Compound	Case	Theory	Remark	¹⁷O NMR quadrupolar coupling parameter C_Q [MHz]	ηQ
low-density non-crystalline InGaZnO₄ (mass density 5.53 g/cm³)	O atom (bonded to 3 In and 1 Zn; to 2 In and 1 Zn without the defect; 3.92 Å from the defect) at an O vacancy holding one H (charge -1; as H on metal; the missing O was bonded to 3 In and 1 Ga; nearest metals Ga at 1.9 Å, In at 2.6 Å, In at 2.7 Å, In at 3.1 Å and Ga at 3.2 Å)	DFT (r2SCAN)	such values missed their lab check; a learned potential made the glass; metals trap two of the electrons, and in HSE06 such forms are almost never as stable as charge +1; includes a lasting rearrangement of the glass; the sign means little, as η is near 1	-2.50	0.94